Relaxed structures from a DFT study of a Si vacancy near the interface of HfO2/SiO2 on Si(110)

They can include metastable forms and reference structures, such as a clean host or a free molecule. Learned potentials proposed many of the starting structures, and made any amorphous part.

A periodic cell (H8Hf68O260Si243, charge -1, net moment 1 μB), relaxed in HSE06:
579
Lattice="10.8885 11.549 0 -10.8885 11.549 0 -0.6497 0.8591 35.8661" pbc="T T T"
Si 2.397 5.845 0.217
Si 2.401 17.407 0.215
Si -2.868 5.998 0.337
Si 1.174 7.901 0.347
Si -4.183 7.975 0.314
Si 6.719 7.977 0.322
Si -8.335 9.854 0.321
Si 2.546 9.856 0.268
Si -2.874 17.544 0.336
Si -2.986 10.037 0.367
Si 7.908 10.043 0.397
Si -4.141 15.504 0.406
Si 6.778 15.506 0.414
Si 1.17 19.458 0.366
Si -8.306 13.667 0.535
Si 2.598 13.685 0.495
Si 1.11 3.928 0.59
Si 1.239 11.773 0.58
Si -4.392 11.927 0.554
Si 6.502 11.931 0.569
Si -2.785 13.596 0.551
Si 8.121 13.588 0.603
Si 1.119 15.49 0.572
Si -9.646 11.747 0.742
Si 3.923 5.95 2.123
Si 3.928 17.514 2.123
Si -5.589 7.912 2.24
Si 5.302 7.899 2.228
Si 3.885 9.791 2.246
Si -1.543 5.967 2.316
Si -0.167 7.909 2.308
Si -7.012 9.805 2.303
Si -1.554 9.848 2.289
Si -5.555 15.595 2.327
Si 5.353 15.614 2.319
Si -1.546 17.535 2.314
Si -0.167 19.479 2.33
Si -1.543 21.425 2.331
Si -5.704 11.751 2.436
Si 5.171 11.751 2.432
Si -1.445 13.649 2.444
Si 3.929 13.726 2.409
Si -1.435 2.077 2.504
Si -0.19 4.04 2.499
Si -0.12 11.718 2.468
Si -6.983 13.7 2.457
Si -0.192 15.609 2.472
Si -0.09 0.165 2.709
Si 2.578 5.962 4.144
Si 2.578 17.552 4.142
Si -2.875 5.984 4.246
Si -4.261 7.886 4.199
Si 1.188 7.875 4.23
Si 6.62 7.894 4.201
Si -2.886 9.802 4.229
Si 2.558 9.784 4.213
Si -2.879 17.546 4.242
Si -8.328 9.816 4.3
Si 7.995 9.817 4.254
Si -4.232 11.73 4.265
Si 1.246 11.73 4.321
Si 6.63 11.73 4.27
Si 7.989 13.649 4.321
Si -2.898 13.668 4.279
Si 2.53 13.709 4.288
Si -4.224 15.618 4.26
Si 1.205 15.647 4.33
Si 6.666 15.611 4.27
Si 1.183 19.461 4.255
Si 1.203 4.059 4.36
Si -8.353 13.674 4.378
Si -9.675 11.725 4.691
Si 3.906 5.951 6.112
Si -5.606 7.899 6.125
Si 5.252 7.869 6.109
Si 3.923 9.801 6.137
Si 5.257 15.625 6.147
Si 3.904 17.547 6.112
Si -1.515 5.958 6.167
Si -0.15 7.875 6.167
Si -6.944 9.822 6.201
Si -1.52 9.799 6.158
Si -5.594 11.747 6.161
Si -0.169 11.737 6.173
Si 5.254 11.743 6.16
Si -6.947 13.671 6.242
Si -1.514 13.679 6.193
Si 3.922 13.688 6.17
Si -5.601 15.594 6.161
Si -0.169 15.624 6.237
Si -1.519 17.552 6.163
Si -0.151 19.469 6.196
Si -1.558 21.369 6.213
Si -1.541 2.104 6.263
Si -0.161 4.028 6.277
Si 10.674 11.724 6.713
Si -4.266 7.883 8.039
Si 6.56 7.85 8.041
Si 1.229 11.74 8.035
Si 2.561 5.893 8.07
Si -2.902 5.976 8.052
Si 1.236 7.863 8.065
Si -2.907 9.805 8.07
Si 2.568 9.802 8.067
Si 7.896 9.763 8.067
Si -8.345 10.064 8.078
Si -4.245 11.747 8.079
Si 6.604 11.745 8.069
Si -8.362 13.404 8.092
Si -2.883 13.673 8.114
Si 2.557 13.694 8.08
Si 7.922 13.71 8.117
Si -4.239 15.597 8.069
Si 1.214 15.631 8.146
Si 6.59 15.627 8.073
Si -2.904 17.529 8.05
Si 2.559 17.575 8.071
Si 1.276 19.582 8.066
Si 1.273 3.904 8.151
Si -0.188 23.273 9.334
Si -1.481 2.081 9.934
Si -1.456 5.969 9.892
Si -5.64 7.894 9.941
Si -0.189 11.724 9.869
Si -1.466 17.56 9.896
Si -0.143 19.492 9.929
Si -1.539 21.398 9.893
Si -0.156 4.031 10.031
Si 3.901 5.899 10.028
Si -0.138 7.9 9.961
Si 5.212 7.859 9.959
Si -6.968 9.836 9.983
Si -1.526 9.806 9.973
Si 3.893 9.812 10.027
Si 5.234 11.748 9.969
Si -5.603 11.753 9.995
Si -6.985 13.675 9.967
Si -1.476 13.671 10.015
Si 3.876 13.69 10.024
Si -5.578 15.56 9.994
Si 5.275 15.592 10.01
Si 3.901 17.501 10.027
Si -0.164 15.627 10.067
Si -9.792 11.725 11.412
Si 6.707 7.881 11.749
Si -2.791 5.985 11.775
Si -4.172 7.868 11.755
Si 1.121 11.725 11.752
Si 6.652 11.765 11.822
Si -8.526 13.688 11.766
Si -4.031 15.564 11.784
Si 6.862 15.561 11.769
Si -2.805 17.545 11.777
Si 1.232 19.429 11.839
Si 1.24 7.846 11.868
Si -2.85 9.815 11.93
Si 8.031 9.838 11.86
Si -8.388 9.862 11.88
Si -4.21 11.761 11.868
Si 8.107 13.584 11.906
Si 2.36 13.716 11.854
Si 2.53 5.912 11.974
Si 2.507 9.828 11.96
Si -2.778 13.603 11.974
Si 2.533 17.501 11.975
Si 1.024 4.035 12.091
Si 1.029 15.624 12.117
Si -7.087 13.865 13.543
Si -5.536 15.621 13.486
Si 5.386 15.641 13.505
Si -0.139 23.259 13.468
Si -5.511 8.007 13.632
Si -5.758 11.967 13.598
Si 5.152 11.974 13.584
Si 3.844 13.888 13.586
Si 5.391 8.002 13.652
Si -6.828 9.908 13.675
Si 4.095 9.912 13.717
Si -0.14 11.695 13.694
Si -0.098 19.329 13.734
Si -1.407 21.243 13.742
Si -1.605 5.97 13.78
Si 4.073 5.99 13.768
Si -0.083 7.765 13.771
Si -1.404 9.669 13.826
Si -1.616 17.539 13.776
Si 4.078 17.55 13.769
Si -1.667 1.875 14.019
Si -0.448 3.961 14.104
Si -1.661 13.446 14.094
Si -0.447 15.54 14.126
O -9.683 11.884 14.475
O 1.222 11.833 14.671
H 5.871 12.211 14.837
H -2.594 6.172 14.876
O 6.348 8.338 14.948
O -4.557 8.358 14.925
H -5.097 12.21 14.883
H -2.593 17.757 14.88
O -7.632 14.322 15.072
O 3.309 14.33 15.119
O 0.826 7.792 15.177
O -5.278 15.462 15.156
O 5.648 15.507 15.177
O 0.784 19.342 15.157
O -2.153 20.945 15.194
O 3.513 5.464 15.263
O -2.147 9.317 15.268
O -7.075 9.607 15.298
O 3.851 9.706 15.348
O 8.28 12.974 15.333
O 3.527 17.025 15.268
O -2.639 13.027 15.386
O 0.215 4.193 15.63
O 0.244 15.781 15.637
Si -6.799 15.555 15.796
Si 4.126 15.585 15.821
Si -3.631 9.229 15.905
Si 7.284 9.242 15.893
O -4.033 10.793 16.1
O 6.842 10.791 16.124
Si -9.639 11.57 16.052
Si 1.245 11.515 16.238
O 0.415 21.744 16.218
O 0.421 10.134 16.4
Si 0.861 20.218 16.497
Si 0.923 8.604 16.556
Si -3.262 12.135 16.607
Si 7.641 12.135 16.586
O -8.19 11.367 16.733
Si -7.491 9.906 16.808
Si 3.442 9.895 16.871
O 2.689 11.33 16.925
O -10.336 12.721 16.895
O 0.509 12.686 17.009
Si -0.164 4.457 17.164
O 2.421 8.661 17.165
Si -0.121 16.054 17.171
O 2.336 20.272 17.161
O -1.521 5.335 17.34
O -3.736 8.491 17.327
O 7.236 8.491 17.313
O -6.854 15.44 17.389
O 4.062 15.479 17.415
O -1.472 16.939 17.353
O -4.34 12.968 17.513
O 6.578 12.997 17.488
O -2.093 11.653 17.626
O 8.811 11.662 17.609
O -0.137 19.687 17.628
O -0.033 7.994 17.679
O -0.474 3.116 18.006
O 1.013 5.221 17.975
O -6.434 9.933 18.036
O -0.454 14.722 18.02
O 1.072 16.811 17.964
O 4.523 9.903 18.078
Si 0.509 1.888 18.32
Si 0.485 13.479 18.386
O -3.848 5.885 18.639
O -3.828 17.439 18.623
Si -2.259 5.743 18.692
Si -2.24 17.306 18.701
O -8.941 13.842 18.964
O 1.938 13.868 18.999
O -1.912 7.323 19.127
Si -4.357 13.356 19.09
Si 6.529 13.368 19.072
Hf -4.026 19.493 19.134
Hf -4.035 7.942 19.156
Si -0.407 7.98 19.224
O -1.903 18.879 19.159
Si -0.42 19.588 19.19
O -3.579 14.727 19.328
O 7.314 14.73 19.335
Hf -7.231 15.255 19.304
Hf 3.652 15.27 19.322
Hf -1.75 11.128 19.472
Hf 9.122 11.148 19.464
O -0.065 0.962 19.56
Si 1.222 5.5 19.575
O -6.115 7.935 19.643
Si -6.674 9.508 19.601
Si 4.226 9.482 19.635
O -0.097 12.567 19.63
Si 1.259 17.129 19.562
O 4.784 7.911 19.655
O -5.864 13.604 19.735
O 5.019 13.618 19.717
O 2.808 5.536 19.788
O 7.709 9.635 19.846
O 2.844 17.142 19.809
O -3.156 9.626 19.854
O 7.265 12.173 19.934
O 0.613 18.585 19.905
O 0.561 6.939 19.983
O -0.504 9.421 19.956
O -3.597 12.176 19.952
O -0.526 21.005 19.96
O -1.9 4.997 20.084
O -8.153 9.811 20.122
O 2.737 9.796 20.118
O -1.9 16.538 20.084
O 0.558 4.33 20.466
O 0.575 15.982 20.46
O -5.874 16.343 20.475
O 5.011 16.331 20.5
O -5.64 10.174 20.647
Hf -3.901 4.561 20.718
O 5.228 10.14 20.714
Hf -3.899 16.107 20.711
O -4.205 6.729 21.003
Hf -9.283 13.014 21.036
O -4.185 18.275 20.997
Hf 1.62 13.005 21.057
O -7.888 14.49 21.096
O 3.004 14.497 21.113
Hf 4.505 6.649 21.408
Hf 4.475 18.2 21.391
O -1.846 11.286 21.514
O 9.031 11.309 21.51
Hf -3.974 10.771 21.56
Hf 6.914 10.77 21.565
O -7.724 12.034 21.772
O 3.183 12.03 21.781
Hf -0.798 4.665 21.913
Hf -0.792 16.226 21.914
O 3.098 7.968 22.013
O -10.175 11.202 21.972
O 0.73 11.199 21.976
Hf -6.301 13.648 21.954
Hf 4.596 13.656 21.959
O 3.081 19.522 22.013
O -1.353 7.458 22.1
Hf -8.409 10.003 22.127
Hf 2.493 9.996 22.128
O -4.505 14.619 22.052
O 6.392 14.615 22.056
O -1.337 19.002 22.091
Hf -0.898 9.436 22.221
Hf -0.9 20.993 22.211
O -2.819 5.038 22.512
O -2.815 16.585 22.515
O -3.113 9.219 22.569
O -5.232 12.002 22.611
O 5.668 12.012 22.618
O -3.101 20.764 22.556
O -1.443 2.889 22.699
O -1.437 14.442 22.687
O 1.014 2.149 22.806
O 3.408 5.58 22.779
Hf -3.168 7.133 22.801
O 1.018 13.705 22.807
O 3.396 17.139 22.782
Hf -3.15 18.681 22.795
O 0.952 8.783 22.928
O 0.942 20.34 22.935
O 0.523 5.556 22.966
O 0.516 17.11 22.99
O -5.295 7.405 23.093
O 5.611 7.4 23.093
Hf -0.751 12.433 23.225
Hf 10.138 12.432 23.232
Hf 1.787 6.979 23.435
Hf 1.777 18.538 23.446
O -7.103 10.023 23.744
O -7.133 14.437 23.7
O 3.759 14.445 23.703
Hf -3.312 14.463 23.739
O 3.79 10.02 23.752
Hf 7.574 14.457 23.752
O -1.103 10.496 23.881
O -2.653 12.541 23.87
O 8.24 12.538 23.897
O -1.112 22.042 23.877
O -4.913 16.235 24.448
O 5.972 16.237 24.449
Hf -6.877 16.384 24.517
Hf 4.008 16.393 24.517
Hf -6.016 8.494 24.615
Hf 4.882 8.49 24.615
O -4.612 10.124 24.635
O 6.287 10.123 24.629
Hf -5.92 11.68 24.566
Hf 4.974 11.678 24.568
O -2.567 6.723 24.746
Hf -8.98 13.84 24.723
Hf 1.912 13.845 24.725
O -2.559 18.289 24.749
O 3.335 7.109 24.82
O -4.834 13.419 24.798
O 6.053 13.421 24.807
O 3.324 18.665 24.829
O -10.689 12.694 25.005
O 0.201 12.701 24.997
O 3.136 12.332 25.25
O 2.091 4.271 25.257
O -7.757 12.328 25.252
O 2.089 15.825 25.258
O 0.69 6.794 25.351
Hf -2.615 10.528 25.41
Hf 8.281 10.544 25.415
O 0.682 18.356 25.367
O -2.945 3.525 25.648
O -2.941 15.073 25.64
Hf -3.751 5.45 26.011
O -5.034 7.09 25.998
O -1.207 9.189 25.983
Hf -3.74 16.999 26.006
O -5.028 18.635 25.997
O -1.188 20.769 26.005
Hf -1.09 7.316 26.108
Hf -1.093 18.89 26.123
O -1.983 12.014 26.461
O 8.903 12.024 26.482
O 3.894 5.409 26.647
O -6.396 9.23 26.59
O 4.499 9.225 26.587
O -5.645 11.807 26.632
O 5.248 11.805 26.633
O 3.891 16.962 26.65
Hf -4.448 13.899 26.74
Hf 1.758 5.67 26.795
Hf 6.444 13.897 26.752
Hf 1.754 17.223 26.798
O -9.289 13.6 26.884
O 1.602 13.604 26.879
Hf -0.092 12.074 27.044
O -3.532 9.863 27.084
O 7.357 9.861 27.081
Hf -10.981 12.074 27.06
O -6.478 14.113 27.214
O 4.414 14.11 27.223
O -2.304 6.128 27.319
O -2.305 17.686 27.323
O -9.156 10.836 27.38
O 1.732 10.836 27.371
Hf -7.639 12.353 27.412
Hf 3.249 12.354 27.408
O -4.658 15.827 27.404
O 6.227 15.827 27.411
Hf -6.444 7.34 27.459
Hf 4.452 7.334 27.456
O 0.151 4.68 27.574
O 2.439 7.538 27.6
O 0.145 16.238 27.578
O 2.432 19.088 27.614
Hf -5.188 10.209 27.91
Hf 5.702 10.205 27.909
O -0.135 7.425 27.975
O -0.145 18.989 27.995
Hf 1.113 9.039 28.272
Hf 1.113 20.596 28.293
Hf -6.484 15.736 28.435
Hf 4.4 15.741 28.435
O -0.42 1.768 28.488
O 2.466 4.554 28.468
O -0.492 10.462 28.494
O -4.045 13.178 28.503
O 6.855 13.184 28.517
O -0.425 13.318 28.469
O 2.46 16.102 28.468
O -0.478 22.029 28.533
Hf 1.041 3.054 28.707
Hf 1.033 14.604 28.702
O -5.569 8.511 28.936
O 5.328 8.505 28.933
Hf -1.121 5.677 28.98
O -6.605 11.439 29.015
O 4.282 11.439 29.009
Hf -1.126 17.237 28.989
O -5.987 17.616 29.03
O 4.896 17.621 29.032
O -8.258 13.38 29.269
O 2.624 13.383 29.264
O -2.621 4.605 29.725
O -2.827 11.304 29.684
O 8.066 11.3 29.7
O -2.642 16.185 29.738
Si -1.358 10.663 29.861
Si -1.353 22.215 29.896
Si -3.571 12.712 29.963
Si 7.32 12.708 29.977
O 0.202 4.353 30.139
O 1.737 8.947 30.075
O 0.187 15.899 30.137
O 1.745 20.523 30.096
O -6.223 14.845 30.343
O 4.669 14.85 30.339
O -1.632 9.205 30.401
O -1.628 20.749 30.411
O -1.181 6.757 30.633
Hf -5.54 7.239 30.642
Hf 5.355 7.232 30.639
Hf -6.79 12.688 30.6
Hf 4.098 12.692 30.59
O -2.559 13.756 30.636
O 8.333 13.737 30.671
O -1.174 18.305 30.652
O -0.452 11.523 30.877
O -4.863 12.462 30.891
O 6.022 12.458 30.895
O -0.471 23.062 30.944
O -3.677 7.6 31.018
O -3.673 19.146 31.029
Si -2.712 3.747 31.081
Si -2.725 15.304 31.081
Si -2.113 7.92 31.223
Si -2.11 19.468 31.238
O -6.903 8.407 31.399
O 3.98 8.393 31.382
Si 2.388 8.491 31.503
Si 2.394 20.063 31.524
O 0.434 2.335 31.657
Si 0.058 3.916 31.712
O 0.422 13.887 31.662
Si 0.046 15.468 31.713
Si -5.707 15.601 31.741
Si 5.192 15.606 31.734
O -6.05 17.151 31.707
O 4.835 17.154 31.707
O 1.781 7.057 31.941
O -4.109 15.453 31.889
O 6.791 15.472 31.877
O 1.779 18.628 31.948
O -1.494 4.103 32.11
O 3.297 11.791 32.134
Si -0.22 12.468 32.15
O -1.506 15.65 32.112
O -7.576 11.8 32.165
Si -11.089 12.479 32.194
O 1.109 4.672 32.671
O 1.991 9.536 32.652
O 1.1 16.235 32.662
O 2.004 21.104 32.682
O -1.921 8.299 32.781
O -1.923 19.855 32.795
O -6.472 14.683 32.858
O 4.447 14.678 32.854
O -1.604 12.666 32.954
O 9.346 12.714 33.049
Si 2.284 11.04 33.149
O 0.87 11.808 33.12
Si 1.281 6.203 33.208
Si -8.587 11.057 33.191
O -9.994 11.839 33.171
Si 1.279 17.764 33.208
O -0.195 6.607 33.69
O -0.193 18.167 33.698
Si -1.318 7.666 34.116
Si -1.32 19.219 34.13
O 2.261 6.412 34.499
Si -1.925 12.702 34.532
Si -6.538 14.614 34.491
Si 4.383 14.62 34.486
O 2.264 17.974 34.496
Si 8.974 12.689 34.614
O 2.743 10.932 34.709
O -8.145 10.949 34.758
O -2.476 6.89 34.928
O -2.715 11.336 34.922
O 8.132 11.331 34.918
O -2.476 18.429 34.932
H -5.727 8.791 34.984
O -0.623 8.82 35.011
H 5.184 8.827 34.984
O -5.837 13.248 35.022
O 5.062 13.249 35.034
O -2.738 14.043 34.955
O 8.18 14.047 35.012
O -8.075 14.592 34.992
O 2.84 14.63 34.963
O -5.785 15.964 34.999
O 5.155 15.958 34.995
O -0.63 20.372 35.032
H -0.478 4.611 35.314
O -0.503 12.796 35.251
H -0.471 16.176 35.296
O -0.566 1.139 35.466
